| Formula | System | Theory | Shortest Ir-Mo distance from the solute [angstrom] | Q$_{Bader}$(Ir solute) [e] | Atomic volume of the Ir solute (Voronoi) [Å3] |
|---|---|---|---|---|---|
| Ir at the Σ9 (221)[1-10] symmetric tilt grain boundary in bcc Mo | most stable site, one solute atom per 0.89 nm² | r2SCAN | 2.45 | -1.45 | 14.8 |